First-principles data

non-crystalline SiO2 with 4.1 surface OH groups per square nanometer, reaction O-H* + APTES → O-Si(OEt)2(C3H8N)* + EtOH (APTES = (3-aminopropyl)triethoxysilane), A = 1.45 nm² per cell by r²SCAN+rVV10 (remark: not checked against measurements; one patch of a glass that a learned potential made; the slab has a lower form) -> ΔE, separated reactants → adsorbed products -1.28 eV, overall reaction energy, separated reactants to separated products -1.00 eV, overall reaction energy, separated reactants to separated products (annealed surface) -1.13 eV, by-product desorption energy 0.29 eV
bare W(110), reaction HfI4 → HfI3* + I* at a full inhibitor layer of bis(dimethylamino)dimethylsilane (bound by SiMe2(NMe2)2 → SiC4H12N* + C2H6N*; 1.3 per nm²), 1.48 nm² cell by r²SCAN+rVV10 (remark: not checked against measurements; the inhibitors move aside, over an unknown barrier) -> ΔE, separated reactants → adsorbed products -1.60 eV
reaction MoHCp(CO)2* → MoHCp(CO)* + CO* on Mo(110) by rev-vdW-DF2 (remark: this method puts whole depositions too far uphill) -> reaction energy E_rxn, non-interacting separate adsorbates 0.32 eV
reaction Ru(cyclo[C(CHCH3)CHCHCHCH])(dmpd)* → Ru(dmpd)* + cyclo[C(CHCH3)CHCHCHCH]* on Ru(10-11), dmpd: 2,4-dimethylpentadienyl by optB88-vdW//rev-vdW-DF2 (remark: this method puts whole depositions too far uphill; close to its periodic image, so may depend on the cell's size) -> reaction energy E_rxn, non-interacting separate adsorbates -0.98 eV
H-transfer step from adsorbed CH2CNCH to the Ir(111) surface, CH2CNCH* → CH2CNC* + H* by optB88-vdW//rev-vdW-DF2 (remark: not checked against measurements) -> reaction energy E_rxn, non-interacting separate adsorbates 0.27 eV
clean Cu(111), reaction [C5H9O2]* + HfCl4 → Cl* + [C5H9O2]HfCl3* at a full inhibitor layer of pivalic acid (bound by tBuCOOH → C5H9O2* + ½ H2; 3.4 per nm²), A = 1.48 nm² per cell by rev-vdW-DF2//r²SCAN+rVV10 (remark: not checked against measurements; a chelated product may be lower; a product has no bond to the surface, and might desorb) -> ΔE, separated reactants → adsorbed products -0.66 eV
conversion of NiCl2* + Al* to AlCl* + NiCl* over NiAl(110) with a mixed Al–Ni termination by rev-vdW-DF2 (remark: this method puts whole depositions too far uphill) -> reaction energy E_rxn, non-interacting separate adsorbates -0.94 eV
the reaction Ta((CH3)3CN)(N(CH3)2)(NH3)* → Ta((CH3)3CN)(N(CH3)2)* + NH3* on N-terminated ε-TaN(10-11) by rev-vdW-DF2 (remark: this method puts whole depositions too far uphill) -> reaction energy E_rxn, non-interacting separate adsorbates -0.43 eV